Computed values

We ran r²SCAN on a Ga atom (with a share of the trapped electrons; neighbours O at 1.89, 1.93 and 1.98 Å; nearest metal Zn at 2.56 Å; 1.68 Å from the defect) at an O vacancy (charge 0; the missing O was bonded to 1 In, 1 Ga and 2 Zn; nearest metals Zn at 1.7 Å, Zn at 1.7 Å, Ga at 1.7 Å, In at 2.4 Å and In at 3.4 Å) in non-crystalline InGaZnO₄ formed by cooling at 270 kelvin per picosecond (remark: a learned potential made the glass; includes a lasting rearrangement of the glass) and found that its gain of s electrons in the atom's sphere (relative to the same atom without the defect) is 0.10.